Formula & Symmetry & System & Method & Lowest optical phonon at the zone centre (negative if imaginary) [cm⁻¹] \\
\hline
wurtzite-stannite Cu$_{2}$CdSiSe$_{4}$ & - & ε_[100] = +2%, uniaxial & DFT-PBEsol & 37.80 \\
Cs2KRhH6 & Fm-3m, No. 225 & - & DFT (LDA) & 70.89 \\
Nb$_{3}$Co & Fm$\bar{3}$m & - & MACE-MPA-0 (machine-learned potential) & 172.7 \\
GaTaO$_{4}$ & Cmmm & - & HISS & 108.6 \\
ZrTiPd & P4/nmm & (001) biaxial strain, ε = -0.8% & MACE-MPA-0 (machine-learned potential) & 69.91 \\
Ti$_{2}$SSe$_{3}$ & P$\bar{1}$ & - & r2SCAN+rVV10 & 54.30 \\
Sn$_{2}$Ge$_{2}$STe$_{3}$ & R3m & - & DFT-PBEsol & 41.39 \\
Pb2CdSn3S6 & C2/m & - & SevenNet-l3i5 (machine-learned potential) & -27.09 \\